First-principles data

* MnFe6Ge (P-6m2), +2.4% uniaxial strain along [11-20]: GGA-PBEsol (remark: doubtful) spin polarization near the Fermi level 8.90 %, maximum spin magnetic moment on a single atom 2.517 Bohr magnetons, strain energy 4.341 meV/atom, uniaxial stress (tension positive) 5.064 GPa
* CaPb2S3 (I4/mmm): HSE06 hybrid DFT theoretical density 5.960 g/cc, average distance from each atom to its closest neighbor 2.871 angstrom, cell length a 4.166 angstrom, unit cell dimension c 17.68 angstrom, mean distance d_avg of the 6 nearest atoms from the Pb site 2.966 angstrom
* MgLi2SiS2Se2 (C2): HSE06 hybrid DFT calculated E_gap 3.9 eV
* Y6C2N (C2/m): GGA-PBEsol formation energy -0.6 eV per atom
* SbNO2F6 (Cmmm): TASK (remark: doubtful) orientationally averaged effective hole mass (harmonic average) 4.766 mₑ
* In2Ga2AlSb5 (C2221), +1% biaxial strain in the (001) plane: GGA-PBEsol strain energy 1.227 meV/atom, mean in-plane normal stress in the tension-positive convention 0.650 GPa
* BeMg3SeTe3 (Amm2): HSE06 hybrid DFT V/N 29 Å3/atom
* Pt2Ni3 (I4/mmm): EAM (force field) V/N 12 Å3/atom
* Pb4Sb6S13 (P1), at 1.5 GPa: HISS+SOC calculated E_gap 1.6 eV
* Mn2PtPdNi2 (P4/mmm): PET-OMat-S (machine-learned potential) B0 168 GPa
* BaBiF6 (R-3m), at 2 GPa: r2SCAN meta-GGA cell length a 7.557 angstrom, unit cell dimension c 7.625 angstrom, theoretical density 6.081 g/cc, average distance from each atom to its closest neighbor 2.212 angstrom, min. Ba–1NN distance 2.753 angstrom, distance from Ba to its farthest first-shell neighbor 2.903 angstrom
* Mn2Ni3AlS8 (R-3m): HSE06 hybrid DFT calculated E_gap 0.0 eV
* Al4Se4TeS (Pmm2), +3% biaxial strain in the (100) plane: r2SCAN meta-GGA cell length a 7.072 angstrom, length of lattice vector b 7.353 angstrom, unit cell dimension c 11.34 angstrom, theoretical density 3.285 g/cc, average distance from each atom to its closest neighbor 2.385 angstrom, min. Al–1NN distance 2.215 angstrom
* Au2In4Sn (I4mm): OFR2 DOS within ~0.2 eV of EF 0.439 states/eV per atom
* TiAl3 (Fm-3m): MACE-MPA-0 (machine-learned potential) V/N 17 Å3/atom
* FeN3O3Br (P63mc): r2SCAN+D3(BJ) (remark: doubtful) electron effective mass m* 6.60 mₑ